Simulation summary

[PET-MAD-S 1.6 (machine-learned potential)] HgS2Zn (Cm): G_VRH = 21.52 GPa, modulus of elasticity (Hill average) = 58.04 GPa, Poisson's ratio from the Hill-averaged bulk and shear moduli = 0.348, longitudinal wave speed cL in a polycrystal = 3.902 km s⁻¹, shear sound speed (polycrystalline) = 1.883 km s⁻¹, elastic Debye temperature θD = 223.0 K
[PET-OMat-S (machine-learned potential)] AsPTa2 (Imm2), 1 + 1 superlattice: G_VRH = 105.4 GPa, modulus of elasticity (Hill average) = 266.9 GPa, highest Γ-point phonon frequency of the simulation cell = 376.6 cm-1, Poisson's ratio from the Hill-averaged bulk and shear moduli = 0.266, longitudinal wave speed cL in a polycrystal = 5.339 km s⁻¹, shear sound speed (polycrystalline) = 3.014 km s⁻¹
[SevenNet-l3i5 (machine-learned potential)] AgAu (Pmma), 3 + 3 superlattice: G_VRH = 20.07 GPa, modulus of elasticity (Hill average) = 56.86 GPa, Poisson's ratio from the Hill-averaged bulk and shear moduli = 0.416, longitudinal wave speed cL in a polycrystal = 3.165 km s⁻¹, shear sound speed (polycrystalline) = 1.198 km s⁻¹, elastic Debye temperature θD = 154.1 K
[PET-MAD-S 1.6 (machine-learned potential)] BSi2As (I-42d): G_VRH = 76.38 GPa, modulus of elasticity (Hill average) = 185.0 GPa, C11 = 180.8 GPa, C12 = 65.90 GPa, C13 = 71.01 GPa, C33 = 182.4 GPa
[PET-OMat-S (machine-learned potential)] Cd3Mg3SSeTe4 (Cm), 1 + 1 superlattice: G_VRH = 14.16 GPa, modulus of elasticity (Hill average) = 37.85 GPa, highest Γ-point phonon frequency of the simulation cell = 294.4 cm-1, Poisson's ratio from the Hill-averaged bulk and shear moduli = 0.337, longitudinal wave speed cL in a polycrystal = 3.592 km s⁻¹, shear sound speed (polycrystalline) = 1.782 km s⁻¹
[MACE-MPA-0 (machine-learned potential)] Ag6Cu4ScZr (Pmn2_1), 2 + 2 superlattice: G_VRH = 43.74 GPa, modulus of elasticity (Hill average) = 115.2 GPa, Poisson's ratio from the Hill-averaged bulk and shear moduli = 0.317, longitudinal wave speed cL in a polycrystal = 4.351 km s⁻¹, shear sound speed (polycrystalline) = 2.253 km s⁻¹, elastic Debye temperature θD = 294.0 K
[PET-MAD-S 1.6 (machine-learned potential)] S3Se3Ta2Te2 (Pm), 1 + 1 superlattice: G_VRH = 24.53 GPa, modulus of elasticity (Hill average) = 59.46 GPa, highest Γ-point phonon frequency of the simulation cell = 364.6 cm-1, Poisson's ratio from the Hill-averaged bulk and shear moduli = 0.212, longitudinal wave speed cL in a polycrystal = 3.216 km s⁻¹, shear sound speed (polycrystalline) = 1.944 km s⁻¹
[EAM (force field)] Pd3Pt3Cu4 (P2/m), 1 + 1 superlattice: G_VRH = 49.80 GPa, modulus of elasticity (Hill average) = 136.3 GPa, Poisson's ratio from the Hill-averaged bulk and shear moduli = 0.368, longitudinal wave speed cL in a polycrystal = 4.130 km s⁻¹, shear sound speed (polycrystalline) = 1.885 km s⁻¹, elastic Debye temperature θD = 264.2 K
[PET-OMat-S (machine-learned potential)] Ti4MoCo3 (P4/mmm): G_VRH = 52.44 GPa, modulus of elasticity (Hill average) = 141.9 GPa, C11 = 235.4 GPa, C12 = 154.0 GPa, C13 = 107.4 GPa, C33 = 243.7 GPa
[EAM (force field)] AgCu (R-3m): G_VRH = 34.32 GPa, modulus of elasticity (Hill average) = 93.60 GPa, C11 = 175.0 GPa, C12 = 88.96 GPa, C13 = 80.75 GPa, C33 = 179.3 GPa
[PET-MAD-S 1.6 (machine-learned potential)] AuHfIn (F-43m): G_VRH = 40.68 GPa, modulus of elasticity (Hill average) = 109.4 GPa, C11 = 156.9 GPa, C12 = 98.11 GPa, C44 = 50.53 GPa, Poisson's ratio from the Hill-averaged bulk and shear moduli = 0.345
[SevenNet-0 (machine-learned potential)] Cr3Ge2Mo3 (R32), 1 + 1 superlattice: G_VRH = 56.51 GPa, modulus of elasticity (Hill average) = 156.8 GPa, highest Γ-point phonon frequency of the simulation cell = 246.8 cm-1, Poisson's ratio from the Hill-averaged bulk and shear moduli = 0.388, longitudinal wave speed cL in a polycrystal = 5.863 km s⁻¹, shear sound speed (polycrystalline) = 2.512 km s⁻¹